DFT results

[r2SCAN+rVV10 with HSE06 band edges] Pbcn CaB₂O₄(101) grown on Cmce P(010): valence offset (film less substrate) = -3.80 eV, conduction offset (film less substrate) = 3.03 eV
[r2SCAN+rVV10] I222 Ag₂BaSnS₄(010) on a Fd-3m Ge(111) substrate: work of separation = 1.18 J/m², shortest distance across = 2.33 Å, interface dipole = 0.0855 eV
[r²SCAN] HfCuGe₂ [P4/nmm, tetragonal]: density = 9.96 g/cm³, energy above competing phases = -3 meV/atom, cohesive energy = 4.92 eV/atom, states at Fermi level = 0.36 per eV per atom
[r2SCAN+rVV10] Fm-3m CaF₂(111) on a R-3m Sb₂Te₃(0001) substrate: work of separation = 0.207 J/m², shortest distance across = 3.25 Å, interface dipole = -0.165 eV